Q: What does r²SCAN give for the Ba₂GeO₂S₂ (010) surface [P2₁/m] (9.2 Å thick)?
A: The CBM depth below vacuum is 2.40 eV.

Task: estimate the LDA result for the PbSnO₃ (11-20) surface [R-3] (5.5 Å thick).
Answer: CBM depth below vacuum 3.76 eV

Task: estimate the HSE06+D3(BJ) result for a 2D sheet of YBr₃ [R-3] (4 monolayers).
Answer: CBM depth below vacuum 3.10 eV

Task: estimate the LAK result for a 2D sheet of BSe.
Answer: CBM depth below vacuum 2.46 eV